[B3LYP-D4/C-PCM] fifth transition state in the aqueous cleavage of the Ge-O bond of GeF3-OSi(OH)3 (a cluster model of a silicate of Ge) by OH⁻, 3 further explicit waters, etchant at 1 mol/L, associative path; at this point: H transfer: distance between the central Ge and the leaving O = 1.974 Å, absolute value of the imaginary frequency = 332 1/cm
[LDA] Pca2₁ HfO₂ with La on 6.25% and Ta on 6.25% of the cation sites, (001) film at -2% biaxial strain, one quasi-random Hf28La2Ta2O64 cell, uniform polarization reversal with the polar and spacer layers swapping roles (remark: not checked against measurements): switching barrier Eb = 54.5 meV per formula unit, total energy change on polarization reversal with the dopant configuration frozen = -3.0 meV per formula unit, ferroelectric polarization Ps along c, half of the total reversal 2P_s = 59.5 μC/cm²
[RPBE] substitutional Ag at the Σ5(210)[001] symmetric tilt grain boundary in fcc Cu, one Ag atom per 0.14 nm² of boundary, pulled along its normal at 0 K with the lateral lattice held, 30-site bicrystal 3.6 Å across at its narrowest with boundaries 12 Å apart, strain counted from the clean bicrystal's length, tension positive: σn at ε = 18% = 11.3 GPa
[HSE06] A-type La₂O₃, rhodium on the lanthanum site (remark: less sure for a partly filled d or f shell; r2SCAN misplaces the host's 4f levels; the host's gap may be too narrow): trap level Et − Ev (2+/4+) = 0.91 eV, trap depth Ec − Et (2+/4+) = 4.32 eV
[rev-vdW-DF2] Ru(CH3C(O)CHC(CH2)O)(acac) adsorbed on Al/Ru-terminated RuAl(110), acac: acetylacetonate: minimum adsorbate–surface Ru–Al distance = 2.46 Å, shortest ruthenium-ruthenium bond from adsorbate to surface = 2.86 Å, minimum adsorbate–surface C–Ru distance = 2.17 Å, minimum adsorbate–surface C–Al distance = 2.43 Å, minimum adsorbate–surface O–Al distance = 1.96 Å, minimum adsorbate–surface O–Ru distance = 2.13 Å
[binary-encounter-Bethe (BEB) theory on G0W0 levels//ωB97X-D3(BJ)] gaseous Ni(CO)2(thf), name: dicarbonyl(tetrahydrofuran)nickel (remark: not checked against measurements): ionization rate constant Kiz for Maxwellian electrons at Te = 2 eV = 1.1e-15 m³/s, ionization rate constant Kiz for Maxwellian electrons at Te = 3 eV = 5.8e-15 m³/s, ionization rate constant Kiz for Maxwellian electrons at Te = 5 eV = 3.1e-14 m³/s, ionization rate constant Kiz for Maxwellian electrons at Te = 10 eV = 1.5e-13 m³/s
[r²SCAN+rVV10//rev-vdW-DF2] the reaction Rh(EtCp)(chd)* → Rh(cyclo[CH2CHCHCHCHCH])(EtCp)* + H* on Rh(211) precovered with 1.1 (EtCp) per nm², 1.78 nm² cell, chd: 1,3-cyclohexadiene (remark: the same calculation in rev-vdW-DF2 missed its lab check on clean surfaces' barriers; an adsorbate's ring lies on the surface, and has nearly left its metal; the slab's lower magnetic state isn't used): forward barrier Ea,fwd, referenced to the adsorbed reactant = 0.59 eV
[r²SCAN+rVV10] Ge(001)-(2×1):Cl surface, apart from the reacting sites, reaction GeCl2(g) → GeCl2* (addition to dangling bonds; the Ge atom bridges the two sites) at the two atoms of one dimer (bare Ge and bare Ge), 2.56 nm² cell: ZPE correction to the reaction energy, separated reactants → product = 0.05 eV
[one-shot HSE06 on r²SCAN+rVV10 orbitals and geometries] unsupported 6-cation-layer slab model of the rutile (P42/mnm) TiO₂ (110) surface, 2×1 cell, bare, doped with 1 Ge for Ti per 38 Å² cell, dopants in the outermost cation layer (remark: the same calculation in r2SCAN+rVV10 missed its lab check): Ge segregation energy relative to the film center, negative when favorable = -0.105 eV per Ge
[r²SCAN] HfO₂ (P2₁/c), mode I cleavage on (101), baddeleyite structure, axes a < b < c, β = 100°, cut between atomic planes 1.10 Å apart, with O outermost on both sides (remark: on a k-mesh that may miss the band edges): computed bandgap at a rigid opening displacement of 1.05 Å = 4.30 eV, computed bandgap at a rigid opening displacement of 1.4 Å = 3.98 eV, computed bandgap at a rigid opening displacement of 1.9 Å = 3.26 eV, computed bandgap at a rigid opening displacement of 2.6 Å = 2.72 eV, computed bandgap at a rigid opening displacement of 3.6 Å = 2.53 eV
[HSE06 on r²SCAN geometries] a-GaZnO (Ga:Zn = 1:2), Zn atom (bonded to 3 O; to 4 O without the defect; 1.86 Å from the defect) at an O vacancy (charge 0; the missing O was bonded to 1 Ga and 3 Zn; nearest metals Zn at 1.7 Å, Zn at 1.8 Å, Zn at 1.9 Å, Ga at 3.0 Å and Zn at 3.2 Å) (remark: such values missed their lab check; a learned potential made the glass; includes a lasting rearrangement of the glass): ⁶⁷Zn quadrupole coupling constant (C_Q) = 13.2 MHz
[r²SCAN+rVV10] OH-terminated amorphous SiO₂ (4.1 OH nm⁻²), band of the C-C stretch of CH bonded to two C and Hf (2 modes per cell) at the reacting site after the step O-H* + (O)2Hf(C5H5)(NMe2)* → (O)3Hf(C5H5)* + HNMe2 (earlier: HfCp(NMe2)3 binds at O-H and loses NMe2 as HNMe2, then the grafted group loses NMe2 as HNMe2 to another O-H), 1.5 nm² cell (remark: not checked against measurements; one small patch, and a learned potential made the glass; the product may have lower forms): per-cell infrared absorption intensity for light polarized normal to the surface = 0.0 km/mol
[harmonic transition-state theory on rev-vdW-DF2] Si₂Cl₆(ad) → 2 SiCl₃(ad) on Si-terminated TaSi₂(101̄2), precovered with 11.8 Si per nm², 1.53 nm² cell (remark: this method missed its lab check on clean surfaces' barriers; may be too fast, as any rise to the separated fragments isn't counted): log₁₀ of the forward rate constant kf (s⁻¹) at 200 °C = -2.6, log₁₀ of the forward rate constant kf (s⁻¹) at 300 °C = 0.1, log₁₀ of the forward rate constant kf (s⁻¹) at 400 °C = 2.0, log10 of the reaction probability per incident gas molecule at 300 °C = -11.4
[DD-PBE0 on r²SCAN geometries] additional magnesium atom in the amorphous Na₂Si₂O₅ matrix, Fermi level at mid-gap (remark: not checked against measurements; a learned potential made the glass): stable charge state q = 2 e
[CCSD(T)//ωB97X-D3(BJ)] the gas-phase dissociative electron attachment e⁻ + Zr(MeCp)Me → Zr(MeCp) + CH3⁻ (remark: not checked against measurements; a ground state's spin is unsure): thermochemical reaction threshold ΔE(0 K) = 3.12 eV
[HSE06] bixbyite In₂O₃, magnesium–hafnium defect pair (Mg(In)–Hf(In)), charge +1, spin 1/2, on the In site with 6 O at a mean 2.18 Å and the In site with 6 O at a mean 2.19 Å, about C1 symmetry, nucleus: In with 6 O at 2.13 to 2.19 Å, 2.19 Å from the atom with the most spin (remark: the isotropic part lacks core polarization): A(¹¹⁵In) principal value (smallest in magnitude) = -156 MHz, A(¹¹⁵In) principal value (second largest in magnitude) = -157 MHz, principal ¹¹⁵In hyperfine coupling constant of largest magnitude = -168 MHz
[r²SCAN+rVV10] β-Si₃N₄(0001) (NH₂: 6.0 nm⁻², NH: 6.0 nm⁻²), band of the symmetric N-H stretch of weakly hydrogen-bonded NH2 bonded to Hf and Si (2 modes per cell) at the reacting site after the step N-H* + N-Hf(NH2)3* → (N)2Hf(NH2)2* + NH3 (earlier: HfCl4 binds at N-H and loses Cl as HCl, then NH3 replaces the grafted group's Cl with NH2, releasing HCl (three times)), 1.5 nm² cell (remark: such values missed their lab check in r2SCAN+rVV10; the product may have lower forms): ω_harm (intensity-weighted mean) = 3427 1/cm, harmonic freq. (deuterated, H → D) = 2481 1/cm
[optB88-vdW//rev-vdW-DF2] CCHCHCHCHC(ads) → 2 CHCHC(ads) on Mo₅Si₃(110) with Si termination (remark: not checked against measurements): ΔrE for separately adsorbed species = 0.66 eV
[r²SCAN+rVV10] fluorinated α-Al₂O₃ (0001) surface with an F coverage of 10.2 nm⁻², reaction Al* + F* + CH3SH(g) → Al(SCH3)* + HF(g) at a top Al atom (originally bonded to 3 F and 3 O), in a rebuilt form of the surface, 1.37 nm² cell (remark: not checked against measurements; the surface has many rebuilt forms, and lower ones may exist): reaction energy of ligand uptake = 0.01 eV
[HSE06 on r²SCAN geometries] amorphous 1:2:1 indium-gallium-zinc oxide, O atom (bonded to 1 In, 1 Ga and 1 Zn at 1.80 to 2.07 Å), defect-free, quenched sample 5 (remark: such values missed their lab check; a learned potential made the glass): nuclear quadrupole coupling constant C_Q of ¹⁷O = -5.38 MHz
[r²SCAN] HfZrO₄ (Pc), hydrogen–lanthanum defect pair (Hᵢ–La(Zr)), polar orthorhombic phase, Hf and Zr in alternate (001) planes, charge -2 (remark: such values missed their lab check, which had only other elements; the frozen core may make Hf's shifts 10 to 20% too large): defect-induced change in the 4f binding energy of one hafnium atom 2.6 Å from the center of the defect (initial-state model, relative to the perfect crystal) = -0.42 eV
[r²SCAN] a-InGaO (In:Ga = 3:1), H atom (of a hydroxyl; nearest O at 0.988 and 1.94 Å; its O has Ga at 1.97 Å (which has 5 O), In at 2.13 Å (4 O), In at 2.60 Å (6 O)) at interstitial H (charge +1; as a hydroxyl; nearest metals Ga at 2.5 Å, In at 2.6 Å, In at 2.9 Å, In at 3.0 Å and In at 3.1 Å) (remark: such values missed their lab check, which had only other elements; a learned potential made the glass): ²H quadrupole coupling constant C_Q = 0.229 MHz, η (EFG) = 0.06
[LDA] polar orthorhombic (Pca21) Hf₀.₇₅Zr₀.₂₅O₂ with Ba on 6.25% of the cation sites and compensating vacancies on 3.12% of the O sites, stress-free, one quasi-random Hf23Zr7Ba2O62 cell (remark: not checked against measurements): computed energy band gap (counting any defect levels) = 3.68 eV
[r²SCAN] AlP (F4̄3m), silicon on the phosphorus sublattice at the Al-core 30° Shockley partial dislocation, Burgers vector 1/6⟨112⟩, line along ⟨110⟩, glide plane (111), core structure: glide set, with its core atoms paired along the line, one defect per 15.5 Å of line (remark: this method missed its lab check in Si; includes the potential of a charged line, which depends on the cell): binding energy to the dislocation, positive if they attract, Fermi level 55% of the way up the gap, charge +1 at the core and -1 in the bulk = 0.85 eV, dislocation binding energy of the defect with charge +1, positive if attractive = 2.43 eV, dislocation binding energy of the defect with charge -1, positive if attractive = 0.18 eV